r²SCAN gives MgZnO2 in space group Pmc2₁ doped to 2.6×10²¹ cm⁻³ with F on the O sublattice (6.25% of sites) (ordered alloy, periodic array of neutral dopants, site beside 2 Mg and 2 Zn, at the undoped r2SCAN lattice, a competing form, moved to the site beside 2 Mg and 2 Zn, site symmetry m) (remark: not checked against measurements) an energy relative to the preferred form with site symmetry m of 0.03 eV, a mean bond distance between the fluorine atom and its first neighbours of 2.133 Å, a shortest nearest-neighbour bond length at the fluorine atom of 1.980 Å, a longest bond length around F of 2.317 Å and a F off-centering distance of 0.10 Å.